Crystal; Symmetry; Case; Theory; ²⁷Al CQ [MHz]; Spin density integrated over the atom's Voronoi cell [electrons]
corundum (Al₂O₃); -; Ir dopant on an Al site, charge +3, spin 3/2, about C3 symmetry, nucleus: Al with 6 O at 1.78 to 2.12 Å, 2.92 Å from the atom with the most spin, mean of 3 alike; DD-PBE0 on HSE06 geometries; -4.57; 0.002
wurtzite AlN; P63mc; Ru on Al's site, charge 0, spin 1/2, about C1 symmetry, nucleus: Al with 4 N at 1.86 to 1.89 Å, 3.21 Å from the atom with the most spin; PBEsol on HSE06 geometries; -2.09; 0.018